Computed values

r2SCAN run on CoHfMnSi2 [No. 119] finished: density of states within about 0.2 eV of the Fermi energy = 0.582 states/eV per atom, G_VRH = 92.47 GPa, Hill-averaged Young's modulus = 240.2 GPa, c11 = 295.0 GPa, c12 = 155.0 GPa, c13 = 144.3 GPa
HSE06 run on AgCuIr4 [No. 38], +2.4% uniaxial strain along [010], other dimensions held finished: density of states within about 0.2 eV of the Fermi energy = 0.643 states/eV per atom, strain energy = 7.718 meV atom⁻¹, applied uniaxial stress (σ > 0 for tension) = 6.055 GPa